tetragonal AgPtZn2 in P4/mmm, no. 123 by GGA-PBEsol -> room-temperature resistivity 5 μΩ·cm
orthorhombic GaPtYSr in Amm2, no. 38 by r²SCAN -> room-temperature resistivity 70 μΩ·cm
cubic AlYLaMg in F-43m, no. 216 by r²SCAN -> room-temperature resistivity 61 μΩ·cm
tetragonal InCuPt2 in I4/mmm, no. 139 by r²SCAN -> room-temperature resistivity 4 μΩ·cm
Heusler MgInPd2 by r²SCAN -> room-temperature resistivity 6 μΩ·cm
cubic CdIr7 in Fm-3m, no. 225 by GGA-PBEsol -> room-temperature resistivity 10 μΩ·cm
tetragonal ordered Zr2In0.5Ga0.5 in I422, no. 97 by GGA-PBEsol -> room-temperature resistivity 43 μΩ·cm
cubic TiW3 in Fm-3m, no. 225, fixed W3Mo cell by GGA-PBEsol -> room-temperature resistivity 7 μΩ·cm
Ta2Mo3Ni in R-3m, on the lattice of Ta2V3Ni by GGA-PBEsol -> room-temperature resistivity 45 μΩ·cm
CuZnGe in F-43m by GGA-PBEsol -> room-temperature resistivity 8 μΩ·cm
orthorhombic Ir2Nb3Zr3 in Pmm2, no. 25, fixed Ti3Nb3Ir2 cell by GGA-PBEsol -> room-temperature resistivity 27 μΩ·cm
trigonal Nb2HfC3 in P-3m1, no. 164 by r²SCAN -> room-temperature resistivity 29 μΩ·cm
ZrRu4Si3 in P4/mmm, on the lattice of ZrRu4Al3 by GGA-PBEsol -> room-temperature resistivity 70 μΩ·cm
trigonal V3Ta2CN4 in P3m1, no. 156 by GGA-PBEsol -> room-temperature resistivity 33 μΩ·cm
tetragonal PtRu2 in I4/mmm, no. 139 by r²SCAN -> room-temperature resistivity 8 μΩ·cm
Mg6IrPd2 in P-3m1 by r²SCAN -> room-temperature resistivity 9 μΩ·cm
orthorhombic ordered Ta0.5Nb0.5As0.5P0.5 in Imm2, no. 44 by GGA-PBEsol (remark: doubtful) -> room-temperature resistivity 23 μΩ·cm
orthorhombic CuAgSc2 in Cmcm, no. 63 by GGA-PBEsol -> room-temperature resistivity 26 μΩ·cm
tetragonal Al4Si in I4/m, no. 87 by GGA-PBEsol -> room-temperature resistivity 6 μΩ·cm
VNiSi in Imma, on the lattice of NbNiSi by GGA-PBEsol -> room-temperature resistivity 63 μΩ·cm
trigonal Al3CuNiPt in P3m1, no. 156, +2.4% uniaxial strain parallel to [1-100] by GGA-PBEsol -> room-temperature resistivity 10 μΩ·cm
orthorhombic PtMo2B2 in Immm, no. 71 by r²SCAN -> room-temperature resistivity 32 μΩ·cm
Zn4Pt2GaSi in P-6m2 by r²SCAN -> room-temperature resistivity 11 μΩ·cm
cubic RuWTa2 in Fm-3m, no. 225 by GGA-PBEsol (remark: doubtful: two programs disagree under PBEsol) -> room-temperature resistivity 8 μΩ·cm
rhombohedral CuLaO3 in R-3c, no. 167, -2.4% uniaxial strain parallel to [0001] by GGA-PBEsol -> room-temperature resistivity 26 μΩ·cm
VZn7 in Fm-3m by r²SCAN -> room-temperature resistivity 12 μΩ·cm
rhombohedral LaLuO2 in R-3m, no. 166 by GGA-PBEsol -> room-temperature resistivity 15 μΩ·cm
orthorhombic RuV3 in Immm, no. 71 by GGA-PBEsol -> room-temperature resistivity 9 μΩ·cm
trigonal Cu2ZrLaSb2 in P-3m1, no. 164 by GGA-PBEsol -> room-temperature resistivity 53 μΩ·cm
orthorhombic InGa2Ca2 in Immm, no. 71 by r²SCAN -> room-temperature resistivity 29 μΩ·cm
cubic Cu7Ag in Fm-3m, no. 225 by GGA-PBEsol -> room-temperature resistivity 2 μΩ·cm
SrMgAgSi2 in I-4m2 by r²SCAN -> room-temperature resistivity 11 μΩ·cm